Computed values

1. trigonal Cu3 Hg1 Pd2 in #164: rSCAN (remark: doubtful: it includes the strain energy of another functional's geometry) mixing enthalpy with respect to Pm-3m PdCu and Pm-3m HgCu -45.71 meV per atom